Calculations on an interstitial silver impurity in amorphous hydrogenated silicon-rich nitride (SiN:H, 13% H) (Fermi level at the middle of the band gap) with HSE06 on r²SCAN geometries (remark: not checked against measurements; the glass is a bond-switching model; no lower charge was tried) yield a preferred charge state of -1 e.
With RPBE//r²SCAN+rVV10, we obtain for the reaction N-H* + AlMeCl2 → N-AlCl2* + CH4 (first ligand exchange) on β-Si₃N₄(0001) (NH₂: 6.0/nm², NH: 6.0/nm²) (1.50 nm² surface cell) (remark: not checked against measurements) a reactant adsorption energy (negative if bound) of -1.03 eV, a ΔE from infinitely separated reactants to infinitely separated products of -0.87 eV, a reaction energy at the best site found, after byproduct desorption and relative to the separated reactants of -1.36 eV, a ΔE_rxn from separated reactants to products still adsorbed on the surface of -0.66 eV and a volatile by-product desorption energy of -0.20 eV.
Calculations on dissociation of adsorbed RuO₄ into RuO₃* and O* on the Ru/Si-terminated (110) surface of CsCl-type RuSi at an O precoverage of 12.3 nm⁻² (0.97 nm² surface supercell) with optB88-vdW//rev-vdW-DF2 (remark: the same calculation in rev-vdW-DF2 missed its lab check on clean surfaces' barriers; the layer has a lower arrangement that the search missed; the barrier may be too high, as the path starts above the reactants' lowest state; the surface itself rearranges; the layer rearranges into a higher form than its reference, and a lower one may exist; the search may have missed a lower arrangement of the layer; may include a further rebuilding of the surface; an earlier saddle may be higher) yield a change in apparent activation energy relative to the clean surface, both measured from the gas phase of 0.21 eV.
Calculations on the point defect V_Mo⁰ in AlMo₃ (space group Pm3̄n, #223) (rich limits from the elemental reference phases or the onset of spontaneous vacancy formation, neglecting secondary compound phases) with PBEsol on r²SCAN geometries (remark: not checked against measurements) yield a formation energy under Mo-rich conditions of 3.35 eV and a formation energy under Al-rich conditions of 3.03 eV.
With transition-state theory on r²SCAN+rVV10, we obtain for an isolated Sn adatom at the B-type step (triangular microfacet) on Au(111) (remark: this method missed its lab check on barriers) a single-path hop rate of a step-attached adatom along the step foot at 25 °C of 5.1e+06 s⁻¹, a single-path hop rate of a step-attached adatom along the step foot at 100 °C of 6.4e+07 s⁻¹, a single-path hop rate of a step-attached adatom along the step foot at 250 °C of 1.1e+09 s⁻¹ and a single-path hop rate of a step-attached adatom along the step foot at 400 °C of 5.7e+09 s⁻¹.
With r²SCAN+rVV10, we obtain for tetragonal (P42/nmc) ZrO2 with Al on 6.25% of the cation sites and H on 3.12% of the anion sites (stress-free, one quasi-random Zr30Al2O62H2 cell) (remark: not checked against measurements) a Hill bulk modulus, BH of 170 GPa and a Hill average of the shear modulus, μH of 64 GPa.
Calculations on an O atom (bonded to 2 In and 2 Ga; 3.59 Å from the defect) at interstitial H (charge -1; as a hydroxyl; nearest metals Ga at 2.4 Å, Zn at 2.6 Å, In at 2.8 Å, Ga at 3.0 Å and Ga at 3.1 Å) in a-InGaZnO (In:Ga:Zn = 2:3:1) with r2SCAN (remark: such values missed their lab check; a learned potential made the glass; metals trap two of the electrons, and in HSE06 such forms are almost never as stable as charge +1; includes a lasting rearrangement of the glass) yield a C_Q (e²qQ/h) of ¹⁷O of 3.62 MHz and a quadrupolar asymmetry of 0.49.
With DD-PBE0 on HSE06 geometries, we obtain for the Zr_Si–C_Si complex in α-quartz silicon(IV) oxide (charge -1, spin 1/2, about C1 symmetry, nucleus: C with 3 O at 1.31 to 1.38 Å, part of the defect and with the most spin) (remark: a lower, rearranged state exists) a carbon-13 contact hyperfine coupling of 451 MHz, an anisotropic ¹³C HFC A_aniso (A∥ = A_iso + 2A_aniso) of 71.7 MHz and a net unpaired spin inside the atomic Voronoi polyhedron of 0.669 electrons.
Calculations on the point defect Li_Nb in Nb (columbium) with RPBE (remark: the same calculation in PBEsol missed its lab check) yield a relaxation volume of -2.5 Å3, a dE_f/dε for biaxial strain in the (110) plane, tension positive of 13 meV/% and a ∂E_form/∂ε for [100] uniaxial loading with free lateral relaxation, tensile strain positive of 7 meV/%.
With r²SCAN+rVV10 on rev-vdW-DF2 geometries, we obtain for an ordered monolayer of the phosphonic acid C18H39O3P (R-PO(OH)2 → RPO3H* + ½ H2, R = octadecyl) on bare CoSi2(111), ending in a Si-Co-Si trilayer (remark: not checked against measurements; a small difference, which magnifies errors; at one density or more, a proton has passed between the heads, so the equation gives their average form; at one density or more, includes a rearrangement of the surface) a ΔE per added molecule (3.28 → 4.10 molecules/nm², ΔE < 0 favorable) of -5.2 eV.
Calculations on an O atom (bonded to 3 In and 1 Zn; 3.99 Å from the defect) at an O vacancy holding one H (charge -1; as H on metal; the missing O was bonded to 4 In; nearest metals In at 1.7 Å, In at 2.4 Å, In at 2.4 Å, In at 2.8 Å and Zn at 3.4 Å) in amorphous indium zinc oxide with an atomic In:Zn ratio of 5:1 with LAK on r²SCAN geometries (remark: such values missed their lab check; a learned potential made the glass; metals trap two of the electrons, and in HSE06 such forms are almost never as stable as charge +1) yield a C_Q (e²qQ/h) of ¹⁷O of 1.70 MHz.
Calculations on RuCp2 adsorbed on bare tetragonal SrTiO3(001), SrO-ended (adsorbed as the whole molecule, 0.83 per square nanometre) with r²SCAN+rVV10 (remark: the real surface's reconstruction is left out) yield a net atoms-in-molecules (Bader) charge on the adsorbate of -0.10 e and an adsorption-induced vacuum level shift of 0.08 eV.